Compound & Space group & Theory & Volume-normalized absorption cross section of a small nanosphere in water (400–700 nm) [μm²/μm³] & Volume-normalized absorption cross section of a small nanosphere in water (700–1350 nm) [μm²/μm³] \\
\hline
ZnPd4Mg & C2/m & DFT (r2SCAN) & 23 & 6.0 \\
Pt3Ag3Te8 & R-3m & r2SCAN+rVV10 & 18 & 7.2 \\
InAu5Cu2 & I4/mmm & DFT (r2SCAN) & 25 & 1.9 \\
Cu5Te2S2 & C2/m & DFT (r2SCAN) & 14 & 12 \\
Ni10GaB3 & Fm-3m & DFT (r2SCAN) & 17 & 4.5 \\
MoNbHf & I4mm & DFT (r2SCAN) & 10 & 5.6 \\
RhGa & P213 & DFT (r2SCAN) & 17 & 4.2 \\
BiCuTi & Pmma & r2SCAN+rVV10 & 13 & 4.1 \\
Sc3Ni2In4 & P-6 & DFT (r2SCAN) & 13 & 4.1 \\
Zn8Au3Ag2 & C2/m & DFT (r2SCAN) & 13 & 2.2 \\
SrGe & Cmcm & DFT (r2SCAN) & 10 & 5.8 \\
Pt2Pd5Ti5 & C2/m & DFT (r2SCAN) & 11 & 4.4 \\
YInAl & P-6m2 & DFT (r2SCAN) & 12 & 4.8 \\
Zn8Ta & I4/mmm & DFT (r2SCAN) & 9.0 & 4.3 \\
antiperovskite InNd3C & - & DFT (r2SCAN) & 15 & 5.2 \\
α-Ta2C & - & DFT (r2SCAN) & 13 & 5.1 \\
NiMo2TiP4 & P-3m1 & DFT (r2SCAN) & 12 & 5.0 \\
Zn4LaSr & Imm2 & DFT (r2SCAN) & 25 & 4.5 \\
Mg2Au8Ga & Immm & DFT (r2SCAN) & 19 & 2.8 \\
Zr2MgSc3 & P4/mmm & DFT (r2SCAN) & 19 & 5.5 \\
Ir2LaP2 & I4/mmm & DFT (r2SCAN) & 20 & 7.0 \\
GaMgNd & P-62m & DFT (r2SCAN) & 16 & 3.6 \\
ZnAu2La2 & C2/m & DFT (r2SCAN) & 29 & 4.6 \\
MgCu6S6 & R-3m & DFT (r2SCAN) & 7.6 & 20 \\